{"compound": "amorphous HfO2 with 6.7 OH per nm², carrying the product of O-H* + MoCp2H2 → O-MoH(C5H5)2* + H2", "system": "reaction MoH(C5H5)2* + H2 → MoH2(C5H5)* + CpH, 1.19 nm² cell, gas at 10 Pa", "method": "transition-state theory on optB88-vdW//r²SCAN+rVV10", "remark": "not checked against measurements; a lower path may exist; one patch of a glass that a learned potential made; the reference surface relaxed to a lower form; with estimated vibrations", "log10 of the net rate per site in s⁻¹, ignoring competing reactions (150 °C)": -15.5, "log10 of the net rate per site in s⁻¹, ignoring competing reactions (250 °C)": -11.8, "log10 of the net rate per site in s⁻¹, ignoring competing reactions (350 °C)": -9.2, "log10 of the net rate per site in s⁻¹, ignoring competing reactions (450 °C)": -7.3}
{"compound": "methylated amorphous SiO2 (a model of SiOCH), with 2.8 Si-CH3 and 1.4 OH per nm²", "system": "reaction O-[C3H9Si]* + Cu(hfac)2 → O-Cu(hfac)* + [C3H9Si]hfac (Cu(hfac)2 = bis(hexafluoroacetylacetonato)copper) at a full inhibitor layer of (dimethylamino)trimethylsilane (bound by SiMe3(NMe2) + H* → SiC3H9* + C2H7N; 0.7 per nm²), 1.45 nm² cell, gas at 10 Pa", "method": "transition-state theory on HSE06-D3(BJ)//r²SCAN+rVV10", "remark": "not checked against measurements; an unconfirmed saddle; crowded by its periodic images; one patch of a glass that a learned potential made; the slab may have a lower form; with estimated vibrations", "log10 of the net rate per site in s⁻¹, ignoring competing reactions (150 °C)": -18.3, "log10 of the net rate per site in s⁻¹, ignoring competing reactions (250 °C)": -15.2, "log10 of the net rate per site in s⁻¹, ignoring competing reactions (350 °C)": -13.2}
{"compound": "clean Ru(0001)", "system": "reaction Rh(acac)3 → Rh(acac)2* + acac* (Rh(acac)3 = tris(acetylacetonato)rhodium), 1.57 nm² slab cell, gas phase at 10 Pa", "method": "transition-state theory on optB88-vdW//r²SCAN+rVV10", "remark": "r2SCAN+rVV10 missed its lab check on sticking probabilities; crowded by its periodic images; from a constrained structure, not a true saddle; the adsorbed molecule has a nearly broken bond; the product can fall back, so it assumes a further step that takes 1 s; with estimated vibrations", "log10 of the net rate per site in s⁻¹, ignoring competing reactions (150 °C)": 2.5, "log10 of the net rate per site in s⁻¹, ignoring competing reactions (250 °C)": 2.6, "log10 of the net rate per site in s⁻¹, ignoring competing reactions (350 °C)": 2.3, "log10 of the net rate per site in s⁻¹, ignoring competing reactions (450 °C)": 2.1}
{"compound": "bare Mo(110)", "system": "reaction [C5H14NSi]* + Ta(NtBu)(NMe2)3 → NMe2* + [C5H14NSi]Ta(NtBu)(NMe2)2* (Ta(NtBu)(NMe2)3 = (tert-butylimido)tris(dimethylamido)tantalum) at a full inhibitor layer of (dimethylamino)trimethylsilane (bound by SiMe3(NMe2) → SiC5H14N* + ½ H2; 2.0 per nm²), 1.54 nm² cell, gas at 10 Pa", "method": "transition-state theory on rev-vdW-DF2//r²SCAN+rVV10", "remark": "not checked against measurements; an unconfirmed saddle; the product can fall back, so it assumes a further step that takes 1 s; with estimated vibrations", "log10 of the net rate per site in s⁻¹, ignoring competing reactions (150 °C)": -25.3, "log10 of the net rate per site in s⁻¹, ignoring competing reactions (250 °C)": -21.7, "log10 of the net rate per site in s⁻¹, ignoring competing reactions (350 °C)": -20.4}
{"compound": "amorphous WO3 with 4.1 OH per nm² (a model of tungsten's native oxide)", "system": "reaction O-H* + Mo(MeCp)(CO)2(NO) → O-Mo(CO)2(NO)* + MeCpH (Mo(MeCp)(CO)2(NO) = dicarbonyl(methylcyclopentadienyl)(nitrosyl)molybdenum), 1.46 nm² cell, gas at 10 Pa", "method": "transition-state theory on HSE06-D3(BJ)//r²SCAN+rVV10", "remark": "r2SCAN+rVV10 missed its lab check on sticking probabilities; a lower path may exist; one patch of a glass that a learned potential made", "log10 of the net rate per site in s⁻¹, ignoring competing reactions (150 °C)": -0.2, "log10 of the net rate per site in s⁻¹, ignoring competing reactions (250 °C)": -0.4, "log10 of the net rate per site in s⁻¹, ignoring competing reactions (350 °C)": -0.6, "log10 of the net rate per site in s⁻¹, ignoring competing reactions (450 °C)": -0.7}
{"compound": "bare TiN(100) slab", "system": "reaction [C2H3O2]* + Ru(cymene)(chd) → [C2H3O2]Ru(cymene)* + chd (Ru(cymene)(chd) = (1,3-cyclohexadiene)(p-cymene)ruthenium) at a full inhibitor layer of acetic acid (bound by AcOH → C2H3O2* + ½ H2; 5.6 per nm²), 1.78 nm² slab cell, gas phase at 10 Pa", "method": "transition-state theory on optB88-vdW//r²SCAN+rVV10", "remark": "not checked against measurements; from a constrained structure, not a true saddle; its electronic state is in doubt; the final products' energy is unknown; with estimated vibrations", "log10 of the net rate per site in s⁻¹, ignoring competing reactions (150 °C)": -52.7, "log10 of the net rate per site in s⁻¹, ignoring competing reactions (250 °C)": -43.1, "log10 of the net rate per site in s⁻¹, ignoring competing reactions (350 °C)": -36.6}
{"compound": "a-Al2O3 (7.2 OH/nm²)", "system": "reaction O-H* + SiCl4 → O-SiCl3* + HCl, 1.11 nm² slab cell, gas phase at 10 Pa", "method": "transition-state theory on r²SCAN+rVV10", "remark": "this method missed its lab check on sticking probabilities; a lower path may exist; an adduct forms first, over the path's highest saddle; includes a surface proton's move; one patch of a glass that a learned potential made; other bonds change too; the slab has a lower form", "log10 of the net rate per site in s⁻¹, ignoring competing reactions (150 °C)": 3.8, "log10 of the net rate per site in s⁻¹, ignoring competing reactions (250 °C)": 3.2, "log10 of the net rate per site in s⁻¹, ignoring competing reactions (350 °C)": 2.7, "log10 of the net rate per site in s⁻¹, ignoring competing reactions (450 °C)": 2.3}
{"compound": "wurtzite-type CoO(0001) surface with a bridging OH coverage of 5.7 nm⁻² (model of the native oxide of Co)", "system": "reaction Ru(cymene)(chd) → Ru(cymene)* + chd (Ru(cymene)(chd) = (1,3-cyclohexadiene)(p-cymene)ruthenium), 1.40 nm² slab cell, gas phase at 10 Pa", "method": "transition-state theory on rev-vdW-DF2//r²SCAN+rVV10", "remark": "this method missed its lab check on sticking probabilities; a higher saddle may lie on the way; a lower path may exist; its electronic state is in doubt; the saddle covers only part of the step; this method nearly closes the oxide's gap; with estimated vibrations", "log10 of the net rate per site in s⁻¹, ignoring competing reactions (150 °C)": -11.6, "log10 of the net rate per site in s⁻¹, ignoring competing reactions (250 °C)": -9.6, "log10 of the net rate per site in s⁻¹, ignoring competing reactions (350 °C)": -8.2, "log10 of the net rate per site in s⁻¹, ignoring competing reactions (450 °C)": -7.2}
{"compound": "bare Cu(111)", "system": "reaction TiBr4 → TiBr3* + Br* at a full inhibitor layer of aniline (bound by aniline → C6H6N* + ½ H2; 5.4 per nm²), less one molecule per cell,, 1.48 nm² cell, gas at 10 Pa", "method": "transition-state theory on optB88-vdW//r²SCAN+rVV10", "remark": "not checked against measurements; an inhibitor lifts off the surface, over an unknown barrier; from a constrained structure, not a true saddle; includes a rearrangement of the surface; the inhibitors move aside, over an unknown barrier; the product can fall back, so it assumes a further step that takes 1 s; the top may be a constrained point on the way into the layer; with estimated vibrations", "log10 of the net rate per site in s⁻¹, ignoring competing reactions (250 °C)": -11.3, "log10 of the net rate per site in s⁻¹, ignoring competing reactions (400 °C)": -11.6, "log10 of the net rate per site in s⁻¹, ignoring competing reactions (550 °C)": -11.7}
{"compound": "hydroxylated monoclinic ZrO2(-111), with 4.5 bridging OH per nm², carrying the product of O-H* + Ru(cymene)(chd) → O-Ru(cymene)(chd·H)*", "system": "reaction Ru(cymene)(chd·H)* + H2 → Ru(chd·H)(H2)* + cymene (with the co-reactant's H-H bond parted), 1.33 nm² cell, gas at 10 Pa", "method": "transition-state theory on ωB97M-V//r²SCAN+rVV10", "remark": "not checked against measurements; a higher saddle may lie on the way; a lower path may exist; the adsorbed product is no minimum; the saddle covers only part of the step", "log10 of the net rate per site in s⁻¹, ignoring competing reactions (150 °C)": -14.7, "log10 of the net rate per site in s⁻¹, ignoring competing reactions (250 °C)": -10.2, "log10 of the net rate per site in s⁻¹, ignoring competing reactions (350 °C)": -7.2, "log10 of the net rate per site in s⁻¹, ignoring competing reactions (450 °C)": -5.0}
{"compound": "clean W(110)", "system": "reaction MoF6 → MoF5* + F* at a full inhibitor layer of butanethiol (bound by BuSH → C4H9S* + ½ H2; 6.1 per nm²), 1.48 nm² slab cell, gas phase at 10 Pa", "method": "transition-state theory on rev-vdW-DF2//r²SCAN+rVV10", "remark": "not checked against measurements; each molecule is taken to wait as the bound ion; from a constrained structure, not a true saddle; other bonds change too; the adsorbed precursor is ionized, so this holds only at about one per cell; the inhibitors move aside, over an unknown barrier; the top may be a constrained point on the way into the layer; with estimated vibrations", "log10 of the net rate per site in s⁻¹, ignoring competing reactions (250 °C)": -10.5, "log10 of the net rate per site in s⁻¹, ignoring competing reactions (400 °C)": -7.6, "log10 of the net rate per site in s⁻¹, ignoring competing reactions (550 °C)": -6.4}
{"compound": "bare Co(0001)", "system": "reaction CoCp(CO)2 → Co(CO)2* + C5H5* (CoCp(CO)2 = dicarbonyl(cyclopentadienyl)cobalt) at a full inhibitor layer of acetylacetone (enol) (bound by Hacac → C5H7O2* + ½ H2; 2.7 per nm²), less one molecule per cell,, 1.47 nm² cell, gas at 10 Pa", "method": "transition-state theory on optB88-vdW//r²SCAN+rVV10", "remark": "not checked against measurements; from a constrained structure, not a true saddle; other bonds change too; the product can fall back, so it assumes a further step that takes 1 s; with estimated vibrations", "log10 of the net rate per site in s⁻¹, ignoring competing reactions (150 °C)": -9.9, "log10 of the net rate per site in s⁻¹, ignoring competing reactions (250 °C)": -8.0, "log10 of the net rate per site in s⁻¹, ignoring competing reactions (350 °C)": -6.6}
{"compound": "Si(100)(2×1) saturated with one NH2/H pair per dimer (all NH2 on one side of the row)", "system": "reaction [C4H9S]* + Hf(NMe2)4 → NMe2* + [C4H9S]Hf(NMe2)3 (Hf(NMe2)4 = tetrakis(dimethylamido)hafnium) at a full inhibitor layer of butanethiol (bound by BuSH + NH2* → C4H9S* + NH3; 3.4 per nm²), 1.18 nm² slab cell, gas phase at 10 Pa", "method": "transition-state theory on optB88-vdW//r²SCAN+rVV10", "remark": "not checked against measurements; with estimated vibrations", "log10 of the net rate per site in s⁻¹, ignoring competing reactions (150 °C)": -21.6, "log10 of the net rate per site in s⁻¹, ignoring competing reactions (250 °C)": -18.5, "log10 of the net rate per site in s⁻¹, ignoring competing reactions (350 °C)": -16.4}
{"compound": "OH-terminated wurtzite ZnO(0001) with a bridging hydroxyl density of 5.6 nm⁻²", "system": "reaction MoO2Cl2 → MoO2Cl* + Cl* at a full inhibitor layer of aniline (bound by aniline + OH* → C6H6N* + H2O; 4.9 per nm²), less one molecule per cell,, 1.44 nm² slab cell, gas phase at 10 Pa", "method": "transition-state theory on optB88-vdW//r²SCAN+rVV10", "remark": "not checked against measurements; from a constrained structure, not a true saddle; in the adsorbed product the ligand only bridges to the surface; other bonds change too; the polar slab has an unscreened field; the product can fall back, so it assumes a further step that takes 1 s; the top may be a constrained point on the way into the layer; the top of the way in, as none of the reaction's own was located; with estimated vibrations", "log10 of the net rate per site in s⁻¹, ignoring competing reactions (250 °C)": -2.1, "log10 of the net rate per site in s⁻¹, ignoring competing reactions (400 °C)": -3.6, "log10 of the net rate per site in s⁻¹, ignoring competing reactions (550 °C)": -5.4}
{"compound": "β-Si3N4(0001) with 6.0 OH and 6.0 NH per nm², carrying the product of O-H* + Ru(PhEt)(Et-chd) → O-Ru(PhEt)(Et-chd·H)*", "system": "reaction Ru(PhEt)(Et-chd·H)* + H2 → Ru(Et-chd·H)(H2)* + PhEt (with further changes of bonds), 1.50 nm² slab cell, gas phase at 10 Pa", "method": "transition-state theory on optB88-vdW//r²SCAN+rVV10", "remark": "not checked against measurements; a lower path may exist; from a constrained structure, not a true saddle; other bonds change too; the ligand could probably leave far faster unaided; the slab has a lower form; with estimated vibrations", "log10 of the net rate per site in s⁻¹, ignoring competing reactions (150 °C)": -8.0, "log10 of the net rate per site in s⁻¹, ignoring competing reactions (250 °C)": -5.9, "log10 of the net rate per site in s⁻¹, ignoring competing reactions (350 °C)": -4.5, "log10 of the net rate per site in s⁻¹, ignoring competing reactions (450 °C)": -3.5}
{"compound": "clean Rh(111)", "system": "reaction MoO2Cl2 → MoOCl2* + O*, 0.99 nm² slab cell, gas phase at 10 Pa", "method": "transition-state theory on rev-vdW-DF2//r²SCAN+rVV10", "remark": "this method missed its lab check on sticking probabilities; its electronic state is in doubt; r2SCAN+rVV10's magnetism here may be an artefact; the product can fall back, so it assumes a further step that takes 1 s; with estimated vibrations", "log10 of the net rate per site in s⁻¹, ignoring competing reactions (150 °C)": -4.1, "log10 of the net rate per site in s⁻¹, ignoring competing reactions (250 °C)": -3.4, "log10 of the net rate per site in s⁻¹, ignoring competing reactions (350 °C)": -2.9, "log10 of the net rate per site in s⁻¹, ignoring competing reactions (450 °C)": -3.6}
{"compound": "NiSi(010) (bare, space group Pnma, shortest axis b)", "system": "reaction [C4H9S]* + Ru(EtCp)2 → EtCp* + [C4H9S]Ru(EtCp) (Ru(EtCp)2 = bis(ethylcyclopentadienyl)ruthenium) at a full inhibitor layer of butanethiol (bound by BuSH → C4H9S* + H*; 4.4 per nm²), less one molecule per cell,, 1.13 nm² slab cell, gas phase at 10 Pa", "method": "transition-state theory on rev-vdW-DF2//r²SCAN+rVV10", "remark": "not checked against measurements; from a constrained structure, not a true saddle; the reference layer relaxed to a lower form; the slab has a lower form; with estimated vibrations", "log10 of the net rate per site in s⁻¹, ignoring competing reactions (150 °C)": -36.8, "log10 of the net rate per site in s⁻¹, ignoring competing reactions (250 °C)": -30.0, "log10 of the net rate per site in s⁻¹, ignoring competing reactions (350 °C)": -25.4}